crystal & system & functional & result \\
\hline
pre-reaction complex of the gas-phase protolysis SiCl(OH)3 + H2O → Si(OH)4 + HCl & spin-zero state & ωB97X-D3(BJ) & Si-Cl bond length (bond that breaks during the reaction) 2.04 Å; Mayer bond index of the Si-Cl bond that the reaction cleaves 1.17; H-O bond length (bond that breaks during the reaction) 0.97 Å; Mayer bond index of the H-O bond that the reaction cleaves 0.98; Si–O distance (bond formed in the reaction) 3.42 Å; MBO of the Si–O bond that forms in the reaction 0.04 \\
transition structure for gas-phase silyl-group transfer between InCl3 and Si2Cl6 to form In(SiCl3)Cl2 and SiCl4 & reaction path with spin multiplicity 1 & ωB97X-D3(BJ) & forming Si–Cl bond length 2.14 Å; MBO of the forming Si–Cl bond 0.93 \\
gas-phase proton-transfer reaction SiCl(CH3)3 + CH3CH2OH → Si(CH3)3(OCH2CH3) + HCl & - & ωB97X-D3(BJ) & length of the reacting Si–Cl bond in the first reactant 2.08 Å; Si–Cl Mayer bond order in the first reactant (reacting bond) 1.09; q(Si) (Hirshfeld, reactant 1) 0.39 e; d(H–O) of the reacting bond in the second reactant 0.96 Å; H–O Mayer bond order in the second reactant (reacting bond) 0.98 \\
transition state of the gas-phase ligand exchange NiCl2 + Si(CH3)3(N(CH3)2) → Ni(N(CH3)2)Cl + SiCl(CH3)3 & triplet PES & ωB97X-D3(BJ) & forming Si–Cl bond length 2.25 Å; MBO of the forming Si–Cl bond 0.73 \\